bare (111) face of Pt, one impact of a neutral 6.8 eV Xe atom, incident at 45° from the normal, on a line that passes 1.30 Å from Pt at the top and 0.93 Å from Pt at the top, slab at 0 K, depths below the host's highest atom, negative above it | r2SCAN molecular dynamics (remark: one trajectory, not a mean) | depth of the projectile (at 128.1 fs): -1.82 Å | depth of the projectile (at 134.1 fs): -1.81 Å | depth of the projectile (at 193.7 fs): -2.28 Å | depth of the projectile (at 250 fs): -3.05 Å | depth of the projectile (at 305.7 fs): -3.83 Å | depth of the projectile (at 361.9 fs): -4.60 Å